Simulation summary

crystal	symmetry	theory	remark	ΔH$_{f}$ [eV/atom]
rhombohedral PtCo$_{4}$Rh$_{2}$	R3m	vdW-DF2	doubtful: it includes the strain energy of another functional's geometry	0.19
monoclinic CoTiSi	P2$_{1}$/m	DFT-r2SCAN	doubtful: it includes the strain energy of another functional's geometry	-0.76
monoclinic NbNO	C2/m	DFT-r2SCAN	-	-1.99
rhombohedral Zn$_{3}$Mg$_{4}$O$_{7}$	R3m	DFT-PBEsol	-	-2.21
ZnInLaTe3	P2_1/m	DFT-PBEsol	-	-0.76
melilite-type CdSr$_{2}$Ge$_{2}$OS$_{6}$	-	DFT-PBEsol	-	-1.27
orthorhombic Hg$_{2}$MgS$_{3}$	Cmc2$_{1}$	DFT-r2SCAN	-	-0.68
tetragonal Zn$_{2}$ZrY	P4/mmm	DFT-HSE06	doubtful: it includes the strain energy of another functional's geometry	-0.31
LaNiAgSi2	P4/nmm	DFT-HSE06	doubtful: it includes the strain energy of another functional's geometry	-0.67
Ti3MoZn2	Cmmm	r2SCAN+SOC	-	-0.22
TiPd4	I4/m	PET-OMAD-S (machine-learned potential)	-	-0.53
tetragonal AuVZr$_{2}$N	P4/mmm	SOGGA	-	-0.99
RbNaCuSb	P21/m	DFT-PBEsol	-	-0.26
triclinic SnGe$_{2}$C$_{3}$Si$_{2}$	P1	DFT-PBEsol	-	0.39
tetragonal PbCs$_{2}$Cl$_{2}$Br$_{2}$	I4/mmm	DFT-r2SCAN	-	-1.85
triclinic Ni$_{2}$Hf$_{4}$AsP	P$\bar{1}$	DFT-r2SCAN	-	-0.95